crystal  case  theory  remark  common logarithm of the fraction of sites occupied by the intact molecule at equilibrium at 250 °C, disregarding reactions
amorphous SiO2 with 4.1 OH per nm²  H2 adsorbed on a full inhibitor layer of ethanol (bound by EtOH + OH* → C2H5O* + H2O; 3.4 per nm²), 1.45 nm² cell, gas at 10 Pa  transition-state theory on r2SCAN+rVV10  this method missed its lab check on layers' densities and losses; one patch of a glass that a learned potential made; the slab has a lower form  -7.0
clean Ru(0001)  isopropoxodimethylaluminium adsorbed on a full inhibitor layer of butanethiol (bound by BuSH → C4H9S* + ½ H2; 5.7 per nm²), 1.57 nm² supercell, gas pressure 10 Pa  transition-state theory on optB88-vdW//r2SCAN+rVV10  not checked against measurements; with estimated vibrations  -8.7